Computed values

bare RuAl(110), surface Ru atom (bonded to 6 Al and 4 Ru, and to As of the adsorbate; 0.1 Å above the adsorbate-free surface's top heavy atom) beside intact adsorbed AsH3, coverage 1.00 per nm² by r²SCAN ΔSCF on r²SCAN+rVV10 geometries (remark: its lab check passed, but had no case like this; at best metastable, as a reacted form is lower) => Ru 3d5/2 chemical shift referenced to the substrate's own Ru 3d5/2 line 0.22 eV, Ru 3d5/2 XPS shift due to initial-state effects, measured from the substrate's own peak 0.25 eV, core-hole screening contribution to the Ru 3d5/2 BE shift relative to the substrate signal -0.03 eV